DFT results

We ran PBEsol on CsCl-type LiAg(110) surface (4.4 Å thick) (remark: doubtful) and found that its density of states within about 0.2 eV of the Fermi level is 0.320 states/eV per atom.